Calculated properties

Crystal, Case, Method, EA [eV]
HAlO2, 2D form, PBEsol, 1.36